Calculated properties

ordered Sn$_{0.5}$Si$_{1.5}$GeC in Pmm2, No. 25, (100) in-plane biaxial strain of -1.2%; PET-MAD-S 1.6 (machine-learned potential) (remark: doubtful: it relaxed to a cell whose proportions differ from the given one's by over 8%); cell volume per atom: 16.1 Å³ per atom
Br$_6$Cs$_2$TiW in P$\bar{3}$m1, No. 164; DFT-PBE; cell volume per atom: 32.5 Å³ per atom